With PBEsol, we obtain for K2S3 in Cmc21 (+3% biaxial strain in the (001) plane, other dimensions held) a lowest optical-branch frequency at the BZ center (negative for an imaginary mode) of 59.80 cm⁻¹, an orientationally averaged electronic relative permittivity εr,∞ of 4.159 and a directionally averaged long-wavelength refractive index of 2.039.